Formula; Symmetry; Theory; Calculated smallest valence-to-conduction band gap at the same k-point [eV]
C12H24N2Te2; P-1; HSE06+D3; 1.761